DFT results

Formula	Case	Method	Remark	Quadrupole coupling C_Q of ¹⁷O [MHz]	Field-gradient asymmetry η
amorphous InGaZnO4	O atom (bonded to 2 In, 1 Ga and 1 Zn; 3.49 Å from the defect) at interstitial H (charge -1; as a hydroxyl; nearest metals Ga at 2.3 Å, Ga at 2.4 Å, Zn at 2.4 Å, In at 2.6 Å and Zn at 2.7 Å)	r²SCAN	such values missed their lab check; a learned potential made the glass; it may ionize in a larger cell; metals trap two of the electrons, and in HSE06 such forms are almost never as stable as charge +1; includes a lasting rearrangement of the glass	-2.81	0.59